Simulation summary

Task: estimate the r²SCAN+rVV10 result for an F atom (in F3Si; bonded to Si, and to Hf of the surface) of reacted SiF4 (split into F3Si (on Hf and O) and F (on Hf)) on bare m-HfO2(001) surface (surface coverage 0.95 nm⁻²) (remark: the surface is metastable, as it has a lower form; other products may be lower).
Answer: F-Si bond distance 1.62 Å, distance from adsorbate F to the bonded surface Hf atom 2.32 Å and Δz above the uppermost heavy atom of the adsorbate-free surface 0.9 Å